[HSE06 + SOC] Tl2HgSnTe4 (I-42m), holes: Seebeck coefficient (1e+18 cm⁻³ doping, 900 K) = -140 μV/K, Seebeck coefficient (1e+19 cm⁻³ doping, 900 K) = 140 μV/K, Seebeck coefficient (1e+20 cm⁻³ doping, 900 K) = 166 μV/K, Seebeck coefficient (1e+21 cm⁻³ doping, 900 K) = 81 μV/K
[r2SCAN+U] Rh2O3(II)-type ferric oxide, at 600 K: 50% thermal conductivity accumulation frequency at 100 nm grain size = 98 cm⁻¹, 90% thermal conductivity accumulation frequency at 100 nm grain size = 263 cm⁻¹